Calculated properties

With DFT-r2SCAN, we obtain for tetragonal ordered Sc₀.₈Al₀.₂N in I4/m (remark: without LO-TO splitting) an ω_max(Γ) of 609 1/cm.